ZnCu₂Ti₂ (Cmmm) / DFT (r2SCAN) / elastic constant (C44) 20.1 GPa / elastic constant (C55) 64.8 GPa / elastic constant (C66) 89.9 GPa
Mg₂Ca₂Sr (P2₁/m) / DFT (r2SCAN) / elastic constant (C44) 2.6 GPa / elastic constant (C55) 19.0 GPa / elastic constant (C66) 18.9 GPa / elastic constant (C15) 0.1 GPa / elastic constant (C25) 0.0 GPa / elastic constant (C35) -0.2 GPa
Sc₄PTe₂S (P2/m) / DFT (r2SCAN) / elastic constant (C46) 17.3 GPa
C6H16N2O7P2Zn (P-1) / r²SCAN+rVV10 / elastic constant (C11) 84.3 GPa / elastic constant (C12) 31.6 GPa / elastic constant (C13) 26.7 GPa / elastic constant (C22) 40.6 GPa / elastic constant (C23) 13.7 GPa / elastic constant (C33) 40.6 GPa
NiSe₃O₉ (Cc) / r²SCAN+U / elastic constant (C11) 64.5 GPa / elastic constant (C12) 34.2 GPa / elastic constant (C13) 22.3 GPa / elastic constant (C22) 56.6 GPa / elastic constant (C23) 31.8 GPa / elastic constant (C33) 47.3 GPa
Nb₂HfC₂ (Immm) / DFT (r2SCAN) / elastic constant (C11) 443 GPa / elastic constant (C12) 91.5 GPa / elastic constant (C13) 112 GPa / elastic constant (C22) 552 GPa / elastic constant (C23) 106 GPa / elastic constant (C33) 341 GPa
IrMo₅Ta₆ (Immm) / DFT (r2SCAN) / elastic constant (C44) 91.5 GPa / elastic constant (C55) 143 GPa / elastic constant (C66) 92.8 GPa
YVSeS3 (P-1) / r²SCAN+rVV10 / elastic constant (C24) 0.6 GPa / elastic constant (C25) -1.1 GPa / elastic constant (C26) -3.4 GPa / elastic constant (C34) 1.8 GPa / elastic constant (C35) 1.2 GPa / elastic constant (C36) 0.4 GPa
Al₄CoLa (Pmma) / DFT (r2SCAN) / elastic constant (C11) 162 GPa / elastic constant (C12) 62.5 GPa / elastic constant (C13) 42.9 GPa / elastic constant (C22) 191 GPa / elastic constant (C23) 54.6 GPa / elastic constant (C33) 145 GPa
SnPt₅Sb (P4/mmm) / DFT (r2SCAN) / elastic constant (C11) 244 GPa / elastic constant (C12) 177 GPa / elastic constant (C13) 165 GPa / elastic constant (C33) 255 GPa / elastic constant (C44) 34.0 GPa / elastic constant (C66) 94.1 GPa
CaLa2InN (P4/mmm) / r²SCAN+rVV10 / elastic constant (C11) 135 GPa / elastic constant (C12) 38.6 GPa / elastic constant (C13) 37.6 GPa / elastic constant (C33) 110 GPa / elastic constant (C44) 50.1 GPa / elastic constant (C66) 43.4 GPa
TiPb₃O₅ (P2₁) / DFT (r2SCAN) / elastic constant (C44) 21.5 GPa / elastic constant (C55) 26.2 GPa / elastic constant (C66) 29.7 GPa / elastic constant (C15) 6.5 GPa / elastic constant (C25) 1.2 GPa / elastic constant (C35) 3.0 GPa